* GeSe₂ in P6₃mc: rVV10 (remark: doubtful: it relaxed to a cell whose proportions differ from the given one's by over 8%) density of states within about 0.2 eV of the Fermi energy 0.353 states/eV per atom
* zirconium titanium bismuth arsenide (Zr₃TiBi₂As₂) in P3m1, lattice fixed to that of Zr₃TiBi₂P₂: DFT-LDA density of states within about 0.2 eV of the Fermi energy 0.266 states/eV per atom
* ZrHfPt in P4/nmm, on the lattice of ZrTiPt: MS1 (remark: doubtful) density of states within about 0.2 eV of the Fermi energy 0.484 states/eV per atom
* GeSi₃ in R3̄, under uniaxial strain of -0.5% in the [0001] direction: SG4 density of states within about 0.2 eV of the Fermi energy 0.151 states/eV per atom, strain-induced change in total energy 0.231 meV atom⁻¹, uniaxial stress σ (positive in tension) -0.714 GPa
* Ti2NP in R3m: DFT (r2SCAN) density of states within about 0.2 eV of the Fermi energy 0.133 states/eV per atom, free-carrier plasma energy averaged over all directions 1.875 eV, unscreened plasma energy in the basal plane 1.930 eV, ω_p ∥ c 1.760 eV, ρ × λ (directional average) 59.69 10⁻¹⁶ Ω m², bulk resistivity × MFP, basal plane 56.75 10⁻¹⁶ Ω m²
* intermetallic SrCaPt₃Zn in R3m, 20 GPa: WC density of states within about 0.2 eV of the Fermi energy 0.244 states/eV per atom
* AuPt in P-6m2: N12 density of states within about 0.2 eV of the Fermi energy 1.263 states/eV per atom, avg. Fermi velocity v_F 3.028 10⁵ m/s
* InGa₃PBi₃ in Amm2: DFT (r2SCAN) density of states within about 0.2 eV of the Fermi energy 0.170 states/eV per atom
* intermetallic Ba₂MgIn₃ in Cm: DFT (PBEsol) density of states within about 0.2 eV of the Fermi energy 0.572 states/eV per atom, G_H 20.61 GPa, Hill Young's modulus E_H 51.14 GPa, free-carrier plasma energy averaged over all directions 2.611 eV, ρ × λ (directional average) 29.70 10⁻¹⁶ Ω m², VRH Poisson's ratio 0.241
* Y2Ag2Te in P-6m2: r2SCAN+SOC density of states within about 0.2 eV of the Fermi energy 0.944 states/eV per atom
* intermetallic MgAgCu₂ in I4/mmm: DFT (r2SCAN) density of states within about 0.2 eV of the Fermi energy 0.283 states/eV per atom, avg. Fermi velocity v_F 12.04 10⁵ m/s, free-carrier plasma energy averaged over all directions 8.662 eV, unscreened plasma energy in the basal plane 8.594 eV, ω_p ∥ c 8.795 eV, ρ × λ (directional average) 7.951 10⁻¹⁶ Ω m²
* chromium gallium telluride (CrGa₂Te₄) in P3̄m1: LDA+U density of states within about 0.2 eV of the Fermi energy 0.317 states/eV per atom, degree of spin polarisation around E_F 57.56 %, largest atomic spin magnetic moment 3.775 Bohr magnetons
* intermetallic Hf₂Ga in I4/mmm, lattice fixed to that of Ti₂Ga: DFT (PBEsol) density of states within about 0.2 eV of the Fermi energy 0.717 states/eV per atom, avg. Fermi velocity v_F 4.285 10⁵ m/s, free-carrier plasma energy averaged over all directions 5.174 eV, unscreened plasma energy in the basal plane 5.756 eV, ω_p ∥ c 3.751 eV, ρ × λ (directional average) 9.412 10⁻¹⁶ Ω m²
* intermetallic YSc₂In₃ in P4/mmm: DFT (r2SCAN) density of states within about 0.2 eV of the Fermi energy 0.555 states/eV per atom, free-carrier plasma energy averaged over all directions 3.055 eV, unscreened plasma energy in the basal plane 3.314 eV, ω_p ∥ c 2.457 eV, ρ × λ (directional average) 25.14 10⁻¹⁶ Ω m², bulk resistivity × MFP, basal plane 21.99 10⁻¹⁶ Ω m²
* YFe₂GeSi in I4mm: DFT (r2SCAN) (remark: doubtful: it relaxed to a cell whose proportions differ from the given one's by over 8%) density of states within about 0.2 eV of the Fermi energy 0.298 states/eV per atom, degree of spin polarisation around E_F 6.37 %, largest atomic spin magnetic moment 2.710 Bohr magnetons
* IrCuAl2 in P63mc: hybrid DFT (HSE06) density of states within about 0.2 eV of the Fermi energy 0.362 states/eV per atom
* MoAl5 in Amm2: DFT-LDA density of states within about 0.2 eV of the Fermi energy 0.454 states/eV per atom
* Ag3AuAl4 in P4/mmm: MS0 density of states within about 0.2 eV of the Fermi energy 0.246 states/eV per atom
* orthorhombic RuB₂, +1% biaxial strain in (010), no Poisson relaxation: DFT (r2SCAN) density of states within about 0.2 eV of the Fermi energy 0.200 states/eV per atom, free-carrier plasma energy averaged over all directions 3.593 eV, ρ × λ (directional average) 19.82 10⁻¹⁶ Ω m², strain-induced change in total energy 4.018 meV atom⁻¹, average in-plane normal stress (+ tensile, − compressive) 6.967 GPa
* SrRhIrGe2 in I-4m2: DFT (r2SCAN) density of states within about 0.2 eV of the Fermi energy 0.249 states/eV per atom, free-carrier plasma energy averaged over all directions 3.995 eV, unscreened plasma energy in the basal plane 3.412 eV, ω_p ∥ c 4.959 eV, ρ × λ (directional average) 22.21 10⁻¹⁶ Ω m², bulk resistivity × MFP, basal plane 26.97 10⁻¹⁶ Ω m²
* intermetallic NiAl in P3m1: hybrid DFT (HSE06) density of states within about 0.2 eV of the Fermi energy 0.402 states/eV per atom
* Ru₆Ge₂Si in P6̄, lattice fixed to that of Pd₆Ge₂Si: HSEsol density of states within about 0.2 eV of the Fermi energy 0.550 states/eV per atom
* intermetallic TiZr₂Al in I4/mmm, lattice fixed to that of ScZr₂Al: DFT (r2SCAN) density of states within about 0.2 eV of the Fermi energy 0.925 states/eV per atom, avg. Fermi velocity v_F 2.930 10⁵ m/s, free-carrier plasma energy averaged over all directions 3.480 eV, unscreened plasma energy in the basal plane 3.917 eV, ω_p ∥ c 2.377 eV, ρ × λ (directional average) 14.88 10⁻¹⁶ Ω m²
* MoCu2Au2 in P-3m1, on the lattice of MoPd2Au2: LDA (VWN) density of states within about 0.2 eV of the Fermi energy 0.564 states/eV per atom